When the band of the symmetric N-H stretch of NH2 bonded to Hf and Si (one mode per cell) at the reacting site after the step N-H* + Hf(NEtMe)4 → N-Hf(NEtMe)3* + HNEtMe on fully passivated Si(100)-2×1 with one NH2 on each dimer atom along one side of the row and one H on each along the other (computational cell 1.2 nm² in area) is calculated with rev-vdW-DF2 (remark: the product may have lower forms), the harmonic normal-mode frequency is 3283 cm^-1. When gaseous PdCl2(cod) (name: dichloro(1,5-cyclooctadiene)palladium) is calculated with binary-encounter-Bethe (BEB) theory on G0W0 levels//ωB97X-D3(BJ) (remark: not checked against measurements), the Maxwell-averaged electron ionisation rate coefficient ⟨σv⟩ at Te = 2 eV is 1.1e-15 m³/s, the Maxwell-averaged electron ionisation rate coefficient ⟨σv⟩ at Te = 3 eV is 8.4e-15 m³/s, the Maxwell-averaged electron ionisation rate coefficient ⟨σv⟩ at Te = 5 eV is 5.1e-14 m³/s and the Maxwell-averaged electron ionisation rate coefficient ⟨σv⟩ at Te = 10 eV is 2.5e-13 m³/s. When P on Si's site with added H near the interface of HfO2/SiO2 on Si(001) (at a depth of 3.1 Å in Si, measured from interface 1 between its upper (001) face and SiO2) is calculated with r2SCAN meta-GGA (remark: one site in one model; the passivant doesn't stay bonded at the defect; not checked against measurements), the passivation energy relative to H2 molecules (negative if exothermic) with the Fermi level at Si midgap is 0.83 eV. We ran r2SCAN meta-GGA on an O atom (bonded to 2 In and 2 Zn; 2.47 Å from the defect) at interstitial H (charge -1; as H on metal; nearest metals Zn at 1.6 Å, In at 2.0 Å, In at 2.7 Å, Zn at 2.7 Å and Zn at 2.8 Å) in amorphous indium-zinc oxide (1:1 In:Zn) (remark: such values missed their lab check; a learned potential made the glass; usually not the lowest form at this charge; includes a lasting rearrangement of the glass) and found that its ¹⁷O quadrupole coupling C_Q (eQV_zz/h) is -1.33 MHz and its electric field gradient asymmetry parameter is 0.84. When cobalt interstitial in amorphous SnO2 (total charge +3, sample mean over the set of cells) is calculated with r2SCAN meta-GGA (remark: not checked against measurements; a learned potential made the glass; a lower path may be missing), the activation barrier for moving 10 Å from the ground-state site is 2.75 eV. We ran r2SCAN + T-matrix and Boltzmann transport on erbium on the silicon site (ErSi) in 3C-SiC (#216) (1 × 10²⁰ cm⁻³ neutral defects, each with 1 unpaired spin) (remark: this method missed its lab check; leaves out scattering by the defect's spin or reorientation) and found that its defect contribution to the mean phonon scattering rate at 2 THz is 11 ns⁻¹, its defect contribution to the mean phonon scattering rate at 3 THz is 440 ns⁻¹, its defect contribution to the mean phonon scattering rate at 4 THz is 230 ns⁻¹, its defect contribution to the mean phonon scattering rate at 6 THz is 65 ns⁻¹, its defect contribution to the mean phonon scattering rate at 8 THz is 97 ns⁻¹ and its defect contribution to the mean phonon scattering rate at 12 THz is 83 ns⁻¹. When the band of the O-H stretch of hydrogen-bonded OH bonded to Si (the higher in wavenumber of 2 such; one mode per cell) at the reacting site before the step Ge-O-H* + HfCl4 → Ge-O-HfCl3* + HCl (earlier: GeCl4 binds at O-H and loses Cl as HCl, then H2O replaces the grafted group's Cl with OH, releasing HCl (three times)) on SiO2(101) (α-cristobalite, 4.9 single silanols/nm²) (computational cell 1.6 nm² in area) is calculated with rev-vdW-DF2 (remark: not checked against measurements), the IR intensity per cell from the dynamic dipole normal to the surface is 170 km/mol. When the reaction Se-Se + HCl → Se-Cl + H-Se of one molecule with one Se-Se bond in a-GeSe2 (at the bond with the lowest-energy activated complex found) is calculated with r2SCAN on r2SCAN+rVV10 geometries (remark: barely checked against measurements; a learned potential made the glass; probably about 0.2 eV too low, to judge by coupled cluster on molecules; the attacked bond doesn't fully break), the barrier height from the molecule's lowest-energy configuration adjacent to the bond is 1.41 eV.